Computed values

| formula | space group | case | theory | remark | surface energy σ [J/m2] | measured |
|---|---|---|---|---|---|---|
| Zr3CN2 | P-3m1 | (10-10) surface, 5.6 Å film | PET-OMAD-S (machine-learned potential) | - | 3.00 | - |
| (10-10)-oriented alpha-sodium disulfide surface | P-62m, #189 | 11.1 Å thick film | PBE | - | 0.43 | - |
| (100)-oriented IrO4W surface | Cmmm, #65 | 13.1 Å thick film | PBEsol | - | 1.80 | - |
| titanium monoselenide (TiSe) | Pnma, #62 | (100) facet, 16.0 Å thick film | LDA | doubtful: it includes the strain energy of another functional's geometry | 2.00 | - |
| (001)-oriented scheelite hafnium germanate surface | - | 10.5 Å thick film | PBE | doubtful: it includes the strain energy of another functional's geometry | 0.91 | - |
| (110)-oriented La3PTe2 surface | I4/mmm, #139 | 12.7 Å thick film | PBEsol | - | 0.50 | - |
| (100)-oriented rutile-type rhodium dioxide surface | - | 6.7 Å thick film | PBE | doubtful: it includes the strain energy of another functional's geometry | 1.43 | - |
| (001)-oriented orthorhombic iridium monosilicide surface | - | 9.4 Å thick film | PBE | doubtful: it includes the strain energy of another functional's geometry | 2.41 | - |
| In2Ga3As5 | R3m | (11-20) surface, 8.2 Å film | PBE | doubtful: it includes the strain energy of another functional's geometry | 0.43 | - |
| (001)-oriented Fe6Mn surface | C2/m, #12 | 11.3 Å thick film | MEAM (force field) | - | 2.30 | - |
| NiSi | Pmmn | (010) surface, 11.5 Å film | r2SCAN | doubtful: it includes the strain energy of another functional's geometry | 1.79 | - |
| (101)-oriented CoMo2 surface | I4/mcm, #140 | 5.5 Å thick film | PBE | doubtful: it includes the strain energy of another functional's geometry | 3.07 | - |
| (001)-oriented Fe3Ni4 surface | C2/m, #12 | 5.8 Å thick film | EAM (force field) | - | 1.93 | - |
| (010)-oriented GeNi2Si surface | P2_1/m, #11 | 6.8 Å thick film | LDA | doubtful: it includes the strain energy of another functional's geometry | 1.93 | - |
| (11-20)-oriented AsIn5P2Sb2 surface | R3m, #160 | 8.7 Å thick film | r2SCAN | - | 0.46 | - |
| (0001)-oriented hcp palladium surface | P6_3/mmc, #194 | 9.1 Å thick film | PBE | - | 1.23 | Pd (fcc, Fm-3m): mean surface energy = 2.1 J/m² |